Calculated properties

At the r2SCAN+rVV10//rev-vdW-DF2 level, the reaction H2O* + O* → 2 OH* on Si-terminated tetragonal WSi2(112) (remark: not checked against measurements; the surface itself rearranges) shows a reaction energy (each species adsorbed separately) of -1.42 eV.
According to RPBE//rev-vdW-DF2, CH3C(O)O* → CH2C(O)O* + H* on Ru(10-11) (remark: not checked against measurements) has a reaction energy (each species adsorbed separately) of 0.47 eV.
According to r2SCAN+rVV10//rev-vdW-DF2, the surface reaction SiCl3I* → SiCl2I* + Cl* on the Si-terminated MnP-type RhSi(011) surface (axes b < a < c) (remark: not checked against measurements) has a reaction energy (each species adsorbed separately) of -1.55 eV.
According to r2SCAN+rVV10//rev-vdW-DF2, the reaction C2H4* → CH2CH* + H* on Al/Sc-terminated Al3Sc(111) precovered with 13.8 N per nm² (1.16 nm² cell) (remark: not checked against measurements; the surface itself rearranges; the layer rearranges into a lower form than its reference; the layer rearranges into a higher form than its reference, and a lower one may exist; the layer has a lower arrangement that the search missed; the layer is metastable) has a reaction energy (each species adsorbed separately) of -0.01 eV.
At the RPBE//rev-vdW-DF2 level, formation of cyclo[C(CF3)CHC(CF3)OSiO]* and H* from cyclo[C(CF3)CHC(CF3)OSiHO]* on the Rh(111) facet (remark: not checked against measurements) shows a reaction energy (each species adsorbed separately) of -0.09 eV.
At the optB88-vdW//rev-vdW-DF2 level, COOH* dissociation into CO* and OH* on the Ni/Si-terminated NiSi(111) surface (remark: not checked against measurements) shows a reaction energy (each species adsorbed separately) of -0.76 eV.
According to RPBE//rev-vdW-DF2, CH2C(a) → CH2(a) + C(a), NiSi2(111), Si termination (remark: not checked against measurements) has a reaction energy (each species adsorbed separately) of 1.42 eV.
At the RPBE//rev-vdW-DF2 level, the reaction CH2CHC* → CH2* + CHC* on Co/Si-terminated CoSi(100) precovered with 9.4 SiCl per nm² (1.17 nm² cell) (remark: not checked against measurements; the layer rearranges into a higher form than its reference, and a lower one may exist) shows a reaction energy (each species adsorbed separately) of -0.12 eV.